Calculated properties

| compound | symmetry | case | theory | calculated bandgap of the Li-filled structure [eV] |
|---|---|---|---|---|
| copper tin fluoride CuSnF₆ | P1̄ | element: Li | r²SCAN | 0.00 |
| magnesium iron fluoride MgFeF₆ | C2/c | - | r²SCAN+U | 4.05 |
| aluminum chromium vanadium oxide AlCrVO₇ | P1 | element: Li | r²SCAN | 0.56 |
| KGe₂V₃O₉ | Cmcm | - | r²SCAN+U | 0.66 |